{"formula": "gaseous Te(SH)", "case": "name: (sulfanyl)tellurium", "xc": "ωB97M-V//ωB97X-D3(BJ)", "Te 5p character of the orbital vacated on vertical ionization [%]": 95, "rms radius of the orbital vacated by ionization without geometry relaxation [Å]": 1.6}
{"formula": "amorphous In-Ga-Zn-O (In:Ga:Zn = 4:2:3)", "case": "O atom (bonded to 4 In; 3.23 Å from the defect) at an O vacancy (charge +2; the missing O was bonded to 2 In, 1 Ga and 1 Zn; nearest metals Zn at 2.0 Å, In at 2.3 Å, In at 2.4 Å, Ga at 2.5 Å and Ga at 2.7 Å)", "xc": "LAK on r²SCAN geometries", "remark": "such values missed their lab check; a learned potential made the glass", "¹⁷O quadrupolar coupling constant C_Q [MHz]": 3.38}
{"formula": "bare (101̄0) face of AlN", "case": "surface Al atom (bonded to 3 N, and to Cl of the adsorbate; level with the adsorbate-free surface's top heavy atom; Al-N 1.79 to 1.92 Å, Al-adsorbate Cl 2.51 Å) beside reacted AlCl3 (split into AlCl2 (on Al and N) and Cl (on Al)), adsorbate coverage of 1.08 per nm²", "xc": "r²SCAN ΔSCF on r²SCAN+rVV10 geometries", "remark": "its lab check passed, but had no case like this; its calibration, in a metal, may not carry over; other products may be lower", "Al 2p3/2 binding energy (referenced to the vacuum level of the adsorbate-free surface, calibrated to one measured line) [eV]": 78.27}
{"formula": "NiO (100) surface, no adsorbates", "case": "etch step *Ni + *OH + HCl(g) → *Ni-Cl + H2O(g) (HCl turning OH into H2O; once the site has reacted with 1 HCl), 1.38 nm² supercell", "xc": "RPBE//r²SCAN+rVV10", "remark": "not checked against measurements; no Hubbard U", "E_ads of the reactant prior to reaction (more negative = stronger binding) [eV]": -0.01, "net reaction energy including product desorption, relative to the separated reactants [eV]": -0.23, "ΔE from separated reactants to adsorbed products, prior to desorption [eV]": 0.17, "desorption energy (E_des) of the gas-phase product [eV]": -0.40}
{"formula": "interstitial molecular O₂ in amorphous InGaZnO₄", "case": "n-type limit with EF at the CBM, vs. O₂ gas", "xc": "HISS", "remark": "a learned potential made the glass; not checked against measurements, and a related check on crystals missed; without dispersion", "standard deviation of the defect formation energy over void-adjacent sites (q = 0) [eV]": 0.45, "standard deviation of the defect formation energy over void-adjacent sites (q = -1) [eV]": 0.27, "standard deviation of the defect formation energy over void-adjacent sites (q = -2) [eV]": 0.24}
{"formula": "Si(100)-2×1:H, with a single H on every dimer atom", "case": "inhibitor layer of acetylacetone (enol) (bound by Hacac + H* → C5H7O2* + H2), surface cell area 1.18 nm²", "xc": "ωB97M-V//r²SCAN+rVV10", "remark": "r2SCAN+rVV10 missed its lab check on layers' densities and losses; this layer may not form", "stepwise reaction energy per added molecule for a coverage increase from 0 to 0.8 molecules/nm² [eV]": -0.39, "stepwise reaction energy per added molecule for a coverage increase from 0.8 to 1.7 molecules/nm² [eV]": -0.36, "stepwise reaction energy per added molecule for a coverage increase from 1.7 to 2.5 molecules/nm² [eV]": -0.65, "stepwise reaction energy per added molecule for a coverage increase from 2.5 to 3.4 molecules/nm² [eV]": -0.35, "stepwise reaction energy per added molecule for a coverage increase from 3.4 to 4.2 molecules/nm² [eV]": 0.23}
{"formula": "bare W(110)", "case": "Si atom (in SiH; bonded to H, and to 3 W of the surface) of reacted SiH4 (split into SiH3 (on W) and H (on W)), coverage 0.88 per nm²", "xc": "PBEsol ΔSCF on r²SCAN+rVV10 geometries", "remark": "not checked against measurements; other products may be lower", "Si 2p3/2 CLS relative to Si coordinated to 4 H in an isolated SiH₄ molecule, with the pre-adsorption surface work function added [eV]": -2.35}
{"formula": "gaseous La(NH2)3", "xc": "PBE0-D3(BJ)", "molecular dipole moment [D]": 0.06, "highest occupied molecular orbital (HOMO) energy [eV]": -6.14, "computed HOMO-LUMO energy gap [eV]": 5.07, "zero-point energy (ZPE) [kJ/mol]": 186.2, "standard-state entropy at 298 K [J/(mol K)]": 363, "strongest infrared absorption peak, harmonic wavenumber [cm⁻¹]": 486}